Computed values

We ran r2SCAN+rVV10 on glassy silicon-hydrogen (56 at.% Si and 44 at.% H, 1.948 g/cm3) (remark: a learned potential made the glass; this method failed its lab check; its conductivities tend to be low) and found that its diffuson thermal conductivity (Allen-Feldman) at 300 K is 0.525 W/mK and its thermal diffusivity α at 300 K is 0.293 mm²/s.
When glassy Se₀.₅₂Ge₀.₂₆S₀.₂₂ is calculated with r2SCAN+rVV10 (remark: a learned potential made the glass), the mean Born effective charge (BEC) on germanium atoms is 2.39 e, the mean Born effective charge (BEC) on sulfur atoms is -1.14 e and the mean Born effective charge (BEC) on selenium atoms is -0.72 e.